Formula, Symmetry, Method, Result
Lu5Zr3Ni16As12, P-62m, r²SCAN, mean Bader atomic volume of lutetium 14.2 Å^3; mean Bader atomic volume of zirconium 13.0 Å^3; mean Bader atomic volume of nickel 12.7 Å^3; mean Bader atomic volume of arsenic 18.3 Å^3
Zr11Co4In9, Cmmm, r²SCAN, mean Bader atomic volume of zirconium 16.8 Å^3; mean Bader atomic volume of cobalt 18.5 Å^3; mean Bader atomic volume of indium 24.7 Å^3
BaBr₆PuRb, No. 163, r2SCAN+U, mean Bader atomic volume of rubidium 30.7 Å^3; mean Bader atomic volume of barium 29.2 Å^3; mean Bader atomic volume of plutonium 21.6 Å^3; mean Bader atomic volume of bromine 46.0 Å^3
C₁₄H₁₅NO₂, No. 41, r2SCAN+rVV10, mean Bader atomic volume of carbon 10.1 Å^3; mean Bader atomic volume of hydrogen 6.4 Å^3; mean Bader atomic volume of oxygen 14.3 Å^3; mean Bader atomic volume of nitrogen 13.4 Å^3
Ba2Sr3Au4, P21/c, r²SCAN, mean Bader atomic volume of barium 31.7 Å^3; mean Bader atomic volume of strontium 21.7 Å^3; mean Bader atomic volume of gold 41.8 Å^3
CoFe, No. 99, r²SCAN, mean Bader atomic volume of iron 11.1 Å^3; mean Bader atomic volume of cobalt 11.7 Å^3
Tl2PbZrTe4, C2/c, r2SCAN+rVV10, mean Bader atomic volume of thallium 31.5 Å^3; mean Bader atomic volume of lead 27.0 Å^3; mean Bader atomic volume of zirconium 15.7 Å^3; mean Bader atomic volume of tellurium 40.2 Å^3
AsGaPd₆, No. 123, r²SCAN, mean Bader atomic volume of palladium 15.3 Å^3; mean Bader atomic volume of gallium 12.1 Å^3; mean Bader atomic volume of arsenic 15.1 Å^3
Al₄Ge₂La₂Pd, No. 139, r²SCAN, mean Bader atomic volume of lanthanum 24.3 Å^3; mean Bader atomic volume of palladium 35.2 Å^3; mean Bader atomic volume of aluminum 10.9 Å^3; mean Bader atomic volume of germanium 30.9 Å^3
Br₃HgV, No. 2, r2SCAN+U+rVV10, mean Bader atomic volume of mercury 41.6 Å^3; mean Bader atomic volume of vanadium 10.2 Å^3; mean Bader atomic volume of bromine 32.7 Å^3
Zr5InGa2, I4/mcm, r²SCAN, mean Bader atomic volume of zirconium 18.6 Å^3; mean Bader atomic volume of indium 30.4 Å^3; mean Bader atomic volume of gallium 23.6 Å^3
NbO₄V, No. 88, r2SCAN+U, mean Bader atomic volume of niobium 8.9 Å^3; mean Bader atomic volume of vanadium 8.0 Å^3; mean Bader atomic volume of oxygen 10.9 Å^3